DFT results

Within RPBE-D3//r²SCAN+rVV10, RuCp2 adsorbed on bare In0.5Ga0.5As(110) (0.69 intact molecules per nm²) (remark: the same calculation in r2SCAN+rVV10 missed its lab check; the alloy is an ordered stand-in) is found to have an adsorption energy (negative if bound) of -0.61 eV.

Within r²SCAN+rVV10, H2O on the silanol-free α-quartz SiO2(0001) surface terminated by Si–O–Si bridges (0.70 intact molecules per nm²) (remark: not checked against measurements) is found to have an adsorption energy (negative if bound) of -0.20 eV.

SiMe3(NHSiMe3) adsorbed on bare Si(100), with buckled dimers (p(2×2)) (0.85 intact molecules per nm²) was studied in r²SCAN+rVV10 (remark: this method missed its lab check; at best metastable, as a reacted form is lower in r2SCAN+rVV10), where its adsorption energy (negative if bound) equals -1.14 eV.

Within optB88-vdW//rev-vdW-DF2, the MoF3 adsorbate on Mo(111) (remark: the same calculation in rev-vdW-DF2 missed its lab check) is found to have an adsorption energy (negative if bound) of -6.06 eV and a formation energy (against Mo(s), HF(g) and H2(g)) of -4.89 eV.

NH3 on H-terminated diamond(100)-(2×1), one H per dimer atom (0.99 intact molecules per nm²) was studied in RPA+rSE@PBEsol//r²SCAN+rVV10 (remark: not checked against measurements), where its adsorption energy (negative if bound) equals -0.13 eV.

Within RPBE-D3//r²SCAN+rVV10, tBuNH2 adsorbed on Si0.5Ge0.5(100)-(2×1), with one H on each dimer atom (0.82 intact molecules per nm²) (remark: not checked against measurements; one random arrangement of the alloy) is found to have an adsorption energy (negative if bound) of -0.33 eV.

EtOH adsorbed on β-Si3N4(0001) with 6.0 F and 6.0 NH per nm² (0.67 intact molecules per nm²) was studied in CCSD(T)-corrected RPA+rSE//r²SCAN+rVV10 (remark: not checked against measurements), where its adsorption energy (negative if bound) equals -0.51 eV.

cyclo[C(CHCH3)CHCHCHCH]* on Ru(10-11) was studied in r²SCAN+rVV10//rev-vdW-DF2 (remark: the same calculation in rev-vdW-DF2 missed its lab check), where its adsorption energy (negative if bound) equals -4.48 eV and its formation energy (against CH4(g) and H2(g)) equals 4.86 eV.

the Mo2N(001) slab (β phase, Mo/N termination) with CH3C(CH2)NH2 adsorbed was studied in rev-vdW-DF2 (remark: this method missed its lab check), where its adsorption energy (negative if bound) equals -2.21 eV and its formation energy (against CH4(g), NH3(g) and H2(g)) equals 1.03 eV.

AlCl3 adsorbed on the clean β-Ga2O3(010) surface (0.73 intact molecules per nm²) was studied in rev-vdW-DF2//r²SCAN+rVV10 (remark: not checked against measurements; counts from the monomer, though the vapour can be largely dimers; the surface is metastable, as it has a lower form; at best metastable, as a reacted form is lower in r2SCAN+rVV10), where its adsorption energy (negative if bound) equals -3.20 eV.

O2 on CH2CHCH2/Rh(111) at a precoverage of 2.0 CH2CHCH2/nm² (1.01 nm² of surface per periodic cell) was studied in r²SCAN+rVV10//rev-vdW-DF2 (remark: the same calculation in rev-vdW-DF2 missed its lab check on clean surfaces; the slab's lower magnetic state isn't used), where its adsorption energy (negative if bound) equals -1.87 eV.

Within RPBE-D3//r²SCAN+rVV10, HNMe2 adsorbed on Ge(100)-(2×1), with one Cl on each dimer atom (0.78 intact molecules per nm²) (remark: not checked against measurements) is found to have an adsorption energy (negative if bound) of -0.29 eV.

Within rev-vdW-DF2//r²SCAN+rVV10, SiH2(NEt2)2 adsorbed on bare bixbyite Y2O3(111) (0.52 intact molecules per nm²) (remark: not checked against measurements) is found to have an adsorption energy (negative if bound) of -1.96 eV.

Within ωB97M-V//r²SCAN+rVV10, pyridine adsorbed on fluorinated α-Al2O3(0001), with 15.3 bridging F per nm² (0.73 intact molecules per nm²) (remark: not checked against measurements) is found to have an adsorption energy (negative if bound) of -0.42 eV.

Within RPA+rSE@PBEsol//r²SCAN+rVV10, acetylacetone (enol) adsorbed on aminated monoclinic HfO2(001), with 3.8 bridging NH2 and 3.8 bridging OH per nm² (0.95 intact molecules per nm²) (remark: not checked against measurements; the surface is metastable, as it has a lower form; at best metastable, as a reacted form is lower in r2SCAN+rVV10) is found to have an adsorption energy (negative if bound) of -0.83 eV.

CH3CH2CH3 on the mixed aluminum/cobalt-terminated CoAl (110) surface was studied in r²SCAN+rVV10//rev-vdW-DF2 (remark: the same calculation in rev-vdW-DF2 missed its lab check; the slab's lower magnetic state isn't used), where its adsorption energy (negative if bound) equals -0.43 eV and its formation energy (against CH4(g) and H2(g)) equals 1.08 eV.

Within RPBE, SiH3Cl on clean NiAl(110) (1.08 intact molecules per nm²) (remark: the same calculation in r2SCAN+rVV10 missed its lab check; partly dissociated, with a bond stretched by over 18%; at best metastable, as a reacted form is lower in r2SCAN+rVV10) is found to have an adsorption energy (negative if bound) of -0.40 eV.

atomic N adsorbed on hydroxylated hexagonal La2O3(0001), with 10.0 OH per nm² (coverage 0.83 per nm²) was studied in r²SCAN+rVV10 (remark: not checked against measurements; one of several forms of this termination; the surface is metastable, as it has a lower form; a bond of the surface opens), where its adsorption energy (negative if bound) equals -1.94 eV and its adsorption energy (against half a free N2 molecule) equals 2.85 eV.

Within optB88-vdW//rev-vdW-DF2, NHNH on the mixed hafnium/nitrogen-terminated HfN (100) surface (remark: the same calculation in rev-vdW-DF2 missed its lab check; the program warned about an electronic state) is found to have an adsorption energy (negative if bound) of -3.21 eV and a formation energy (against NH3(g) and H2(g)) of -0.04 eV.

MoO2I2 adsorbed on Si-terminated Mo3Si(110) was studied in r²SCAN+rVV10//rev-vdW-DF2 (remark: the same calculation in rev-vdW-DF2 missed its lab check), where its adsorption energy (negative if bound) equals -4.19 eV and its formation energy (against Mo(s), HI(g), H2O(g) and H2(g)) equals -4.60 eV.

SiH2(NHtBu)2 adsorbed on bare CoSi2(111), ending in a Si-Co-Si trilayer (0.91 intact molecules per nm²) was studied in rev-vdW-DF2 (remark: not checked against measurements; at best metastable, as a reacted form is lower in r2SCAN+rVV10), where its adsorption energy (negative if bound) equals -0.92 eV.

N2H4 adsorbed on N-terminated ε-TaN(10-11) was studied in RPBE//rev-vdW-DF2 (remark: the same calculation in rev-vdW-DF2 missed its lab check), where its adsorption energy (negative if bound) equals -1.17 eV and its formation energy (against NH3(g) and H2(g)) equals 0.84 eV.

Within rev-vdW-DF2, atomic F adsorbed on Si-terminated IrSi(011) (axes b < a < c) precovered with 5.7 F per nm² (1.57 nm² of surface per periodic cell) (remark: this method missed its lab check on clean surfaces; the surface itself rearranges; an adsorbed state may be short-lived) is found to have an adsorption energy (negative if bound) of -4.28 eV and a change in adsorption energy from the clean surface (positive if weaker) of 1.24 eV.

cyclo[CH2CH2CH2CHCH] adsorbed on Al/Rh-terminated RhAl(110) was studied in r²SCAN+rVV10//rev-vdW-DF2 (remark: the same calculation in rev-vdW-DF2 missed its lab check), where its adsorption energy (negative if bound) equals -1.39 eV and its formation energy (against CH4(g) and H2(g)) equals 4.04 eV.

Hf(NMe2)4 adsorbed on hydroxylated monoclinic ZrO2(-111), with 4.5 bridging OH per nm² (0.75 intact molecules per nm²) was studied in RPA@PBEsol//r²SCAN+rVV10 (remark: not checked against measurements; a bond of the surface opens), where its adsorption energy (negative if bound) equals -2.61 eV.

Mo(CO)6 on the bare platinum (111) surface (0.94 intact molecules per nm²) was studied in rev-vdW-DF2 (remark: the same calculation in r2SCAN+rVV10 missed its lab check; at best metastable, as a reacted form is lower in r2SCAN+rVV10), where its adsorption energy (negative if bound) equals -2.37 eV.

Hacac adsorbed on Si-terminated PtSi(011) (axes b < a < c) (Hacac: acetylacetone (enol)) was studied in rev-vdW-DF2 (remark: this method missed its lab check), where its adsorption energy (negative if bound) equals -1.97 eV and its formation energy (against CH4(g), H2O(g) and H2(g)) equals 3.33 eV.

MoO2Cl2 on clean MgO(100) (0.71 intact molecules per nm²) was studied in r²SCAN+rVV10 (remark: not checked against measurements; a bond of the surface opens), where its adsorption energy (negative if bound) equals -1.83 eV.

Si2Cl6 adsorbed on Si-terminated tetragonal MoSi2(112) precovered with 9.7 O per nm² (1.24 nm² cell) was studied in RPBE//rev-vdW-DF2 (remark: the same calculation in rev-vdW-DF2 missed its lab check on clean surfaces; the surface itself rearranges; the layer rearranges into a lower form than its reference; the search may have missed a lower arrangement of the layer; may include a further rebuilding of the surface), where its adsorption energy (negative if bound) equals 0.43 eV and its change in adsorption energy from the clean surface (positive if weaker) equals 0.05 eV.

Within r²SCAN+rVV10//rev-vdW-DF2, Ni(Me-amd)2 adsorbed on Ni(111) (Me-amd: N,N'-dimethylacetamidinate) (remark: the same calculation in rev-vdW-DF2 missed its lab check) is found to have an adsorption energy (negative if bound) of -3.81 eV and a formation energy (against Ni(s), CH4(g), NH3(g) and H2(g)) of 7.88 eV.

Al(CH3CH(CH2)CH3)2(Me-amd) adsorbed on Al/Ir-terminated IrAl(110) (Me-amd: N,N'-dimethylacetamidinate) was studied in rev-vdW-DF2 (remark: this method missed its lab check), where its adsorption energy (negative if bound) equals -2.33 eV and its formation energy (against Al(s), CH4(g), NH3(g) and H2(g)) equals 6.12 eV.

Within HSE06-D3//r²SCAN+rVV10, adsorption of SiCl4 on GaAs(100)-(2×2) with As–As dimers, each bonded to one H (0.78 intact molecules per nm²) (remark: not checked against measurements) is found to have an adsorption energy (negative if bound) of -0.62 eV.